First-principles data

bare W(110), reaction MoCl5 → MoCl4* + Cl* at a full inhibitor layer of trichloro(propyl)silane (bound by Si(nPr)Cl3 → SiC3H7* + 3 Cl*; 1.3 per nm²), less one molecule per cell,, 1.48 nm² cell by rev-vdW-DF2//r2SCAN+rVV10 (remark: not checked against measurements; other bonds change too; the inhibitors move aside, over an unknown barrier) -> reaction energy (from the separated reactants to the adsorbed products) -6.75 eV
bare Mo(110), reaction MoOF4 → MoF4* + O*, 1.12 nm² cell by optB88-vdW//r2SCAN+rVV10 (remark: not checked against measurements; a structure isn't fully relaxed) -> reaction energy (from the separated reactants to the adsorbed products) -4.41 eV
cyclo[C(CHCH2)CCCHCH]* + O* → cyclo[C(CHCH)CCCHCH]* + OH* on Ru(10-15) by rev-vdW-DF2 (remark: not checked against measurements) -> reaction energy (each species adsorbed separately) 0.18 eV
otherwise clean Si(001)-2×1 with one Ge atom at the nearest like top-layer site not bonded to the site, reaction Cl* + H* → HCl(g) (recombinative desorption) at neighbouring atoms of two dimers in one row (Si-Cl and Si-H), 2.36 nm² cell by RPBE//r2SCAN+rVV10 (remark: not checked against measurements) -> reaction energy (to the separated products) 1.85 eV
CCHCHCCCHO* → CCHCHCCCO* + H* on Rh(211) by RPBE//rev-vdW-DF2 (remark: not checked against measurements) -> reaction energy (each species adsorbed separately) 0.14 eV
COH* → OH* + C* on Al/Co-terminated CoAl(110) by rev-vdW-DF2 (remark: not checked against measurements) -> reaction energy (each species adsorbed separately) -0.20 eV
β-Si3N4(0001) with 6.0 × 10¹⁴ cm⁻² OH and 6.0 × 10¹⁴ cm⁻² NH, reaction N-H* + Hf(OiPr)4 → N-Hf(OiPr)3* + iPrOH (Hf(OiPr)4 = tetraisopropoxohafnium), 1.50 nm² cell by HSE06-D3(BJ)//r2SCAN+rVV10 (remark: not checked against measurements; the slab has a lower form) -> reaction energy (from the separated reactants to the adsorbed products) -0.97 eV, reaction energy (from the separated reactants to the separated products) -0.55 eV, reaction energy (from the separated reactants to the separated products, with the surface annealed) -0.70 eV, desorption energy of the gaseous product 0.43 eV
*CH3CH2CH2 → *CH3CH2CH + *H on the Ni/Si-terminated NiSi(111) facet by r2SCAN+rVV10//rev-vdW-DF2 (remark: not checked against measurements) -> reaction energy (each species adsorbed separately) -0.01 eV
reaction Al(N(CH3)2)2(MeCp)* → Al(N(CH3)2)(MeCp)* + N(CH3)2* on Al/Sc-terminated Al3Sc(111) by rev-vdW-DF2 (remark: this method puts whole depositions too far uphill) -> reaction energy (each species adsorbed separately) -0.17 eV
the reaction MoO(NH)Cl2* → MoO(HCl)NCl* on Mo/N-terminated β-Mo2N(001) by optB88-vdW//rev-vdW-DF2 (remark: this method puts whole depositions too far uphill; a bond is so stretched that an adsorbate may be little more than its pieces) -> reaction energy (each species adsorbed separately) 2.15 eV
clean (111) surface of copper, reaction Hf(OtBu)4 → C16H35HfO4* + H* (by C-H scission; Hf(OtBu)4 = tetrakis(tert-butoxo)hafnium) at a full inhibitor layer of pyridine (bound by pyridine → C5H4N* + ½ H2; 4.7 per nm²), 1.48 nm² cell by rev-vdW-DF2//r2SCAN+rVV10 (remark: not checked against measurements; the inhibitors move aside, over an unknown barrier) -> reaction energy (from the separated reactants to the adsorbed products) 2.36 eV
the reaction Ta(NH3)F5* → TaF5* + NH3* on N-terminated ε-TaN(10-11) by r2SCAN+rVV10//rev-vdW-DF2 (remark: this method puts whole depositions too far uphill) -> reaction energy (each species adsorbed separately) -0.53 eV
cleavage of adsorbed C2H6 into 2 surface-bound CH3 fragments on the Si-terminated (210) facet of HfSi (unit cell with b < c < a) by r2SCAN+rVV10//rev-vdW-DF2 (remark: not checked against measurements) -> reaction energy (each species adsorbed separately) 0.68 eV
dissociation of adsorbed CCCHCO into adsorbed CHCC and CO on the Si-terminated CoSi2(111) surface by optB88-vdW//rev-vdW-DF2 (remark: not checked against measurements) -> reaction energy (each species adsorbed separately) -0.15 eV
bond scission in SiH4* yielding SiH3* + H* on Si-terminated TiSi(210) (axes chosen so that b < c < a) by r2SCAN+rVV10//rev-vdW-DF2 (remark: not checked against measurements) -> reaction energy (each species adsorbed separately) -0.09 eV
surface reaction Ti(NH3)Br2_ads → TiBr2_ads + NH3_ads at the N/Ti-terminated (100) surface of TiN by optB88-vdW//rev-vdW-DF2 (remark: this method puts whole depositions too far uphill) -> reaction energy (each species adsorbed separately) 0.03 eV